[r²SCAN] a-InGaZnO4, O atom (bonded to 2 In and 2 Zn; 3.91 Å from the defect) at an O vacancy (charge 0; the missing O was bonded to 2 In and 1 Ga; nearest metals In at 1.9 Å, In at 1.9 Å, Ga at 3.0 Å, In at 3.1 Å and Ga at 3.5 Å) (remark: not checked against measurements; a learned potential made the glass; with the core hole its sign may differ): initial-state O 1s binding-energy shift (relative to its element's mean in the defect-free film) = 0.08 eV, initial-state O 1s binding-energy shift (relative to the same atom without the defect) = 0.01 eV